At the r²SCAN molecular dynamics level, one impact of a neutral 8 eV He atom on clean (100) surface of tungsten (incident along the normal, on a line that passes 1.65 Å from W at the top and 1.80 Å from W at the top, slab at 0 K) (remark: one trajectory, not a mean) shows a depth of the lowest point of the He trajectory below the topmost target atom (negative above it) of 0.18 Å, a r$_{min}$(projectile–W) over the trajectory of 1.40 Å and a largest kinetic energy acquired by a recoiling W atom of the target of 0.37 eV.
According to r²SCAN molecular dynamics, one impact of a neutral 12 eV He atom on bare silicon (100) with p(2×2) dimer buckling (incident along the normal, on a line that passes 1.79 Å from Si at the top and 0.84 Å from Si 1.4 Å below the top, slab at 0 K) (remark: one trajectory, not a mean) has a depth of the lowest point of the He trajectory below the topmost target atom (negative above it) of 1.41 Å, a r$_{min}$(projectile–Si) over the trajectory of 1.31 Å and a largest kinetic energy acquired by a recoiling Si atom of the target of 0.84 eV.